Sc2HgSeTe3 (#1) by r2SCAN+D3(BJ)-ATM+SOC → calculated Eg^dir 1.549 eV